Task: estimate the optB88-vdW//rev-vdW-DF2 result for the reaction MoBr4* + Si* → MoBr3* + SiBr* on Mo(110) precovered with 10.7 Si per nm² (1.12 nm² cell) (remark: the same calculation in rev-vdW-DF2 missed its lab check on clean surfaces' barriers; the clean surface was searched harder than the layer; the clean surface's value is doubtful).
Answer: ΔE_a,app (covered − clean), with gas-phase reference states 3.07 eV

Task: estimate the r²SCAN+rVV10//rev-vdW-DF2 result for the reaction SiH3CH3* → SiH2CH3* + H* on Ni-terminated δ-Ni2Si(100) (axes b < a < c) precovered with 7.6 CH3 per nm² (1.05 nm² surface supercell) (remark: the same calculation in rev-vdW-DF2 missed its lab check on clean surfaces' barriers; the layer rearranges into a higher form than its reference, and a lower one may exist; the search may have missed a lower arrangement of the layer; getting through the layer probably has a higher barrier; it binds differently on the clean surface).
Answer: ΔE_a,app (covered − clean), with gas-phase reference states 1.95 eV